Computed values

interstitial hydrogen in a stack of amorphous Al<sub>2</sub>O<sub>3</sub> sandwiched between Pt(111) electrodes, at interface 1, 8.7 Å from the electrode's outer plane, in amorphous Al<sub>2</sub>O<sub>3</sub>, 9.9×10¹³ per cm² by HSE06 (remark: one site in one model; includes a wider rearrangement of the stack; a lone defect's would differ; run without spin; only one void was searched; not checked against measurements) -> defect formation energy for electrons exchanged with the electrode Fermi level, with respect to H<sub>2</sub> molecules 0.26 eV
interstitial O in a stack of monoclinic HfO2(010) between TiN(001) electrodes with 3.7 more O per nm², 2.3 Å inside the electrode from interface 1, 9.4×10¹³ per cm² by r2SCAN (remark: one site in one model; the defect moves or rebonds away from this site; not checked against measurements) -> defect formation energy for electrons exchanged with the electrode Fermi level, with respect to O<sub>2</sub> molecules 0.92 eV
O vacancy in an W(110)–a-HfO<sub>2</sub>–W(110) sandwich containing 6.2 surplus O atoms per nm², d = 1.4 Å from the electrode's outermost plane, interface 2, 1 Hf + 3 W coordination, 8.8×10¹³ cm^-2 by PBEsol (remark: one site in one model; not checked against measurements) -> defect formation energy for electrons exchanged with the electrode Fermi level, with respect to O<sub>2</sub> molecules 4.68 eV, energy cost of moving oxygen from this site to an interstitial site deep in the electrode (negative when favourable) 4.54 eV, ΔE<sub>seg</sub> of O from this site to the nearer interface (negative = favourable) 0.51 eV
Si substituting for Hf in an orthorhombic Hf<sub>0.5</sub>Zr<sub>0.5</sub>O<sub>2</sub> capacitor with TiN(111) electrodes and 5.6 additional O atoms per nm², 2.0 Å from the electrode's outermost atomic layer at interface 1, bonded to 7 O, 6.3×10¹³ cm⁻² by PBEsol (remark: one site in one model; the defect moves or rebonds away from this site; not checked against measurements) -> energy of formation with respect to silicon and hexagonal close-packed hafnium, evaluated at the electrode Fermi level 2.83 eV
C substituting for O in a TiN(001)/monoclinic ZrO<sub>2</sub>(010)/TiN(001) stack, 3.1 Å from the electrode's outer plane at interface 1, in the monoclinic ZrO2, at a site bonded to 1 Ti + 2 Zr, 9.2×10¹³ per cm² by r2SCAN (remark: one site in one model; the defect moves or rebonds away from this site; includes a wider rearrangement of the stack; not checked against measurements) -> E^f(E<sub>F</sub> = E<sub>F</sub>,electrode) with atomic chemical potentials μ from graphite and molecular O<sub>2</sub> 5.84 eV
O vacancy in a stack of orthorhombic Hf0.5Zr0.5O2 between W(001) electrodes with 6.0 more O per nm², d = 1.4 Å from the electrode's outermost plane, interface 2, 1 Hf + 2 W coordination, 7.5×10¹³ cm^-2 by LAK (remark: one site in one model; the defect moves or rebonds away from this site; includes another atom's leaving its site; not checked against measurements) -> defect formation energy for electrons exchanged with the electrode Fermi level, with respect to O<sub>2</sub> molecules 3.95 eV, energy cost of moving oxygen from this site to an interstitial site deep in the electrode (negative when favourable) 4.25 eV, ΔE<sub>seg</sub> of O from this site to the nearer interface (negative = favourable) 1.05 eV
interstitial N in a stack of amorphous Al<sub>2</sub>O<sub>3</sub> between Mo(110) electrodes with 6.2 more O per nm², 1.3 angstrom from the electrode's outer atomic plane at interface no. 1, 8.9×10¹³ per square centimetre by LAK (remark: one site in one model; the defect moves or rebonds away from this site; not checked against measurements) -> defect formation energy for electrons exchanged with the electrode Fermi level, with respect to N<sub>2</sub> molecules -2.11 eV
F on O's site in a stack of amorphous Al2O3 between TaN(001) electrodes with 4.8 more O per nm², 8.9 Å from the electrode's outer plane at interface 1, in the amorphous Al2O3, at a site bonded to 3 Al, 8.0×10¹³ per cm² by LAK (remark: one site in one model; includes a wider rearrangement of the stack; a lone defect's would differ; not checked against measurements) -> formation energy with E<sub>F</sub> at the electrode Fermi level, relative to F<sub>2</sub> and O<sub>2</sub> molecules 0.92 eV